Crystal & Space group & System & Functional & Calculated band gap [eV] \\
\hline
ZrSi$_2$O$_6$ & C2 & uniaxial ε_[100] = +2%, ε$_⊥$ = 0 & HSE06@PBE & 6.78 \\